First-principles data

rhombohedral W$_4$Cr$_9$ (R-3m), biaxial ε$_∥$ = -2.4%, (0001) plane / r2SCAN (remark: doubtful) / E$_{strain}$: 26.28 meV atom⁻¹
Ti2W2Co2NiPt (Cmmm), +0.5% biaxial strain in the (001) plane / r2SCAN / cell length a: 7.377 Å / b: 7.589 Å / lattice parameter c: 3.868 Å / theoretical density: 12.81 g/cm3 / average nearest-neighbor distance: 2.590 Å / shortest bond length from Pt to its first coordination sphere: 2.646 Å
hexagonal YCoGe (P6$_3$/mmc) / r2SCAN (remark: doubtful: it relaxed to a cell whose proportions differ from the given one's by over 8%) / D(E) averaged from about 0.2 eV below to about 0.2 eV above E$_F$: 0.933 states/eV per atom
trigonal MgCd$_5$SeTe$_5$ (P3m1) / HSE06 / m$_e$*: 0.12 m₀
monoclinic FePt$_4$Ni$_2$Pd (Pm), in the unit cell of FeCo$_4$Ni$_2$Pd / MGGAC / D(E) averaged from about 0.2 eV below to about 0.2 eV above E$_F$: 0.647 states/eV per atom / degree of spin polarisation around E$_F$: -42.16 % / highest spin moment of any atom: 3.081 μB
orthorhombic CsCaClBr$_2$ (Cmcm) / r2SCAN / isotropic aggregate V$_S$: 1.716 km s⁻¹ / θ$_D$ from the mean sound velocity: 174.6 K
tetragonal Nb$_3$W$_2$ (I4/mmm) / rMS-RPBEl / volume per atom: 16.9 Å³/atom
MnFe3Ni12 (P4/mmm), on the lattice of MnPd3Ni12 / PBEsol / net magnetic moment μ: 1.22 μB/atom
orthorhombic ordered Cs$_{0.5}$Rb$_{0.5}$O (Aem2), ordering with C2 symmetry, 50% of pairs unlike / PBEsol / configurational energy (C2/c ordering taken as zero): 0.393 meV atom⁻¹
CdI2-type SiS2 (P-3m1), at 2 GPa / HSE06+D3 / calculated minimum direct band gap: 2.902 eV / direction-averaged hole mass m$_h$ (harmonic mean): 0.458 m₀
triclinic CuAlSSe (P1), ordering with P1 symmetry, 58% of pairs unlike / HSE06 / calculated VBM–CBM gap: 2.66 eV
orthorhombic ordered Hf$_{0.25}$Ti$_{0.75}$Ge (Pmmm) / LAK / D(E) averaged from about 0.2 eV below to about 0.2 eV above E$_F$: 0.438 states/eV per atom
triclinic KHTeO$_3$ (P-1) / r2SCAN / direction-averaged hole mass m$_h$ (harmonic mean): 2.882 m₀
monoclinic Ni$_4$AuIn (C2/m) / vdW-DF-C09 / volume per atom: 13.1 Å³/atom
tetragonal SrNbPS$_2$ (P4/mmm) / LAK / D(E) averaged from about 0.2 eV below to about 0.2 eV above E$_F$: 0.328 states/eV per atom
hexagonal BiF$_3$ (P6$_3$/mmc), pressurized to 10 GPa / HSE06+BSE / median optical transition energy: 7.471 eV
rhombohedral ZrSiO$_4$ (R-3m) / PBE0@PBE / calculated minimum direct band gap: 4.013 eV
Ge7S3SeTe3 (R3m) / PBEsol / volume per atom: 22.4 Å³/atom
In2Si2O7 (P21/m), -0.75% uniaxial strain along [100] / r2SCAN / cell length a: 4.911 Å / b: 7.729 Å / lattice parameter c: 7.245 Å / theoretical density: 5.101 g/cm3 / average nearest-neighbor distance: 1.711 Å / shortest bond length from In to its first coordination sphere: 2.122 Å; vs experiment: unstrained In2Si2O7 (C2/m): density 5112 kg/m³
trigonal Nb$_2$ZrSeTe$_5$ (P3m1), biaxial ε$_∥$ = -1.2%, (0001) plane / vdW-DF-cx / D(E) averaged from about 0.2 eV below to about 0.2 eV above E$_F$: 0.673 states/eV per atom
tetragonal NpGe$_3$ (P4/mmm) / LDA / net magnetic moment μ: 0.00 μB/atom
monoclinic ordered Mg$_{0.5}$Cd$_{0.25}$Zn$_{0.25}$S (Cm) / vdW-DF-cx / direction-averaged hole mass m$_h$ (harmonic mean): 0.478 m₀
hexagonal Na$_3$Ba$_3$As$_2$Bi (P-62m), pressurized to 1.5 GPa / r2SCAN / volume per atom: 30.8 Å³/atom
Ag4In3SbO4S4 (I4mm) / r2SCAN / volume per atom: 16.7 Å³/atom
PdNiF6 (R-3), spins up-down-up-down / r2SCAN / net magnetic moment μ: 0.00 μB/atom; vs experiment: PdNiF6 (LiSbF6 type, R-3): saturation moment per atom 0.177 μB (4.2 K, magnetization vs 1/H)
tetragonal Ba$_2$Fe$_2$O$_5$ (P4/mmm) / PBEsol (remark: not the ground state; doubtful) / c$_{44}$: 70.23 GPa / VRH Poisson's ratio: 0.247 / v$_L$ (polycrystal): 5.842 km s⁻¹ / isotropic aggregate V$_S$: 3.386 km s⁻¹ / θ$_D$ from the mean sound velocity: 472.4 K
wurtzite ZnS (P63mc), +2.4% shear strain between [1-100] and [11-20] / DD-r2SCANH / calculated minimum direct band gap: 3.747 eV; vs experiment: unstrained ZnS (2H, P63mc): band gap 3.91 eV (2 K, gap at Gamma)
rhombohedral CsBiTe$_2$ (R3m) / evGW0@PBEsol / calculated VBM–CBM gap: 1.71 eV
triclinic ordered Na$_2$Li$_2$Hf$_{0.5}$Ti$_{0.5}$O$_4$ (P-1) / vdW-DF2 (remark: doubtful) / m$_e$*: 2.37 m₀
Ta2NbN3 (P-6), +0.75% biaxial strain in the (0001) plane / r2SCAN / strain perpendicular to the (0001) plane: -0.368 %
monoclinic MoVPt$_2$S$_8$ (P2) / PBEsol / D(E) averaged from about 0.4 eV below to about 0.4 eV above E$_F$: 0.361 states/eV per atom / degree of spin polarisation around E$_F$: -16.33 % / highest spin moment of any atom: 0.800 μB
monoclinic Mg$_8$Pt$_4$Pd$_2$ZnIn (P2/m) / r2SCAN / D(E) averaged from about 0.4 eV below to about 0.4 eV above E$_F$: 0.299 states/eV per atom